When an ordered substitutional alloy with Y occupying 1/4 of the Al sites in aluminium nitride in No. 186 (wurtzite phase, neutral Al$_{3}$YN$_{4}$ cell with P3m1 symmetry, Y ordered in complete (0001) layers, under uniaxial tensile stress along [0001]) is calculated with DFT (r2SCAN) (remark: not checked against measurements; the cell distorts with no load, and only one orientation of that was followed; a plane has slipped, so the cell is no longer wurtzite; earlier instabilities weren't tested), the change in the ideal tensile strength from the pure host's is -20.1 %.